{"formula": "orthorhombic As3NbO7", "sg": "C2221", "xc": "HSE06 hybrid DFT", "calculated band gap [eV]": 1.1}